Calculated properties

At the GGA-PBE level, NiCo3Si8 [#65] shows a longest Si bond length in the first coordination shell of 2.353 Å. At the GGA-PBE level, ordered NiGe0.5Si0.5 [#31] (uniaxially strained by +1.5% along [100]) shows a longest Si bond length in the first coordination shell of 2.438 Å and a mean lateral strain ε_lat of -0.585 %. At the GGA-PBE level, RhSi [P21/c] (-1% biaxial strain in the (100) plane) shows a longest Si bond length in the first coordination shell of 2.825 Å and a lattice strain Δd/d_0 of the (100) planes of 0.823 %. According to GGA-PBE, C54 titanium disilicide [#70] (uniaxially strained by +1.2% along [010]) has a longest Si bond length in the first coordination shell of 2.819 Å and a mean lateral strain ε_lat of -0.076 %.